Computed values

Formula & Space group & Method & Result \\
\hline
monoclinic Ba$_{3}$In$_{2}$(AsO$_{4}$)$_{4}$ (010) & P2$_{1}$/c & r2SCAN & ionization potential 6.6 eV \\
monoclinic intermetallic Ti$_{3}$Pt$_{7}$ & C2/m & r2SCAN & volume 15 Å³/atom \\